First-principles data

monoclinic ZrO2, Cl(O)–Ga(Zr) center, charge -1, spin 1/2, on the O site with 3 Zr at a mean 2.09 Å, about C1 symmetry, nucleus: Zr with 6 O at 2.12 to 2.29 Å and 1 Cl at 2.51 Å, with the most spin
functional: PBEsol on HSE06 geometries
remark: hardly checked against measurements for such a metal; this charge is never the stable one; the orbital term is left out, and may be large; the isotropic part lacks core polarization
⁹¹Zr anisotropic hyperfine coupling constant b (A∥ = a + 2b): -9.14 MHz

O4 Si1 Zr1 [I41/amd, No. 141], F(O) defect, charge 0, spin 1/2, about Cs symmetry, nucleus: Zr with 7 O at 2.06 to 2.28 Å and 1 F at 2.28 Å, 3.91 Å from the atom with the most spin
functional: DD-PBE0 on HSE06 geometries
remark: hardly checked against measurements for such a metal; this charge is never the stable one; the orbital term is left out, and may be large; the isotropic part lacks core polarization
⁹¹Zr anisotropic hyperfine coupling constant b (A∥ = a + 2b): 1.16 MHz

HfZrO4 [Pc], La on Zr's site next to W on Hf's site, polar orthorhombic phase, Hf and Zr in alternate (001) planes, charge -2, spin 3/2, about C1 symmetry, nucleus: Zr with 7 O at 2.05 to 2.22 Å, 3.48 Å from the atom with the most spin
functional: r²SCAN on HSE06 geometries
remark: hardly checked against measurements for such a metal; the isotropic part lacks core polarization; in a test radical the isotropic part was over 25% off the all-electron value
⁹¹Zr anisotropic hyperfine coupling constant b (A∥ = a + 2b): -0.29 MHz